Calculated properties

According to PET-MAD-S 1.6 (machine-learned potential), rhombohedral Rh-Cu-Al compound RhCuAl<sub>4</sub> in R-3m has an enthalpy of formation of -0.46 eV/atom.
At the WC level, rhombohedral bismuth scandium aluminum oxide (Bi<sub>2</sub>ScAlO<sub>6</sub>) in R3 shows an enthalpy of mixing ΔH<sub>mix</sub> from the R3c end members BiAlO<sub>3</sub> and BiScO<sub>3</sub> of 6.356 meV per atom.
According to DFT-r2SCAN, trigonal In<sub>3</sub>Al<sub>3</sub>P<sub>4</sub>As<sub>2</sub> in P3m1 has a V/N of 23.8 Å³ per atom.
At the PET-MAD-S 1.6 (machine-learned potential) level, RbNS3 in R3m shows an enthalpy of formation of -0.11 eV/atom.